Within r²SCAN+rVV10 with HSE06 band edges, a film of orthorhombic BaI2(100) on orthorhombic Bi2TeO6(010), lattice match 2 is found to have a valence offset (film less substrate) of 1.76 eV and a conduction offset (film less substrate) of 2.69 eV.

Within r²SCAN+rVV10 with HSE06 band edges, a film of tetragonal Cu2ZnSiTe4(001) on cubic PbTiO3(100) is found to have a valence offset (film less substrate) of 2.11 eV and a conduction offset (film less substrate) of 0.284 eV.

monoclinic Al2O3(100)/cubic Ge(110), lattice match 2 was studied in r²SCAN+rVV10, where its work of separation equals 0.313 J/m², its shortest distance across equals 2.98 Å and its interface dipole equals 0.259 eV.

orthorhombic SrGa2Te4(010)/α-GaGeTe(0001) was studied in r²SCAN+rVV10, where its work of separation equals 0.251 J/m², its shortest distance across equals 3.50 Å and its interface dipole equals 0.0163 eV.

Within r²SCAN+rVV10 with HSE06 band edges, tetragonal W5Si3(101) on α-CdP2(010), lattice match 2 (remark: this method failed a lab check: a barrier's change between two metals on one substrate) is found to have an electron barrier of 1.12 eV and a hole barrier of 0.995 eV.

Within r²SCAN+rVV10, rock-salt LiI(100)/rhombohedral Y6WO12(11-20) is found to have a work of separation of 0.734 J/m², a shortest distance across of 1.79 Å and an interface dipole of 1.18 eV.

Within r²SCAN+rVV10 with HSE06 band edges, a Mo(110) coating on tetragonal zirconia-structured ZrO2(101) is found to have an electron barrier of 1.55 eV.

Within r²SCAN+rVV10, P63/mmc MnAs(10-10) on P-4m2 CdZnTe2(100) [zincblende (110)] (remark: this method failed a lab check: work of separation) is found to have a work of separation of 0.525 J/m².

Co(0001) on NaTaO3(120) (orthorhombic perovskite structure) was studied in r²SCAN+rVV10 with HSE06 band edges, where its electron barrier equals 0.395 eV.

the interface of Al0.6875Ga0.3125P0.625Sb0.375 with AlAs0.8125P0.1875 (substrate: GaAs(001)) was studied in HSE06 with spin–orbit coupling, where its electron barrier from the first layer into the second equals -0.147 eV, its hole barrier from the first layer into the second equals 0.697 eV, its theoretical first layer's gap equals 1.41 eV and its theoretical second layer's gap equals 1.96 eV.

Within r²SCAN+rVV10, Ca(001) on C-ended Ti3AlC(111) (antiperovskite structure) is found to have a work of separation of 2.17 J/m², a work of adhesion (at most twice the metal's surface energy) of 1.10 J/m², a contact angle of 0 degrees and a spacing of 1.63 Å.

tetragonal MnPd(001)/orthorhombic SrNbO3(010) was studied in r²SCAN+rVV10, where its work of separation equals 2.28 J/m², its shortest distance across equals 2.05 Å and its contact potential equals 2.39 eV.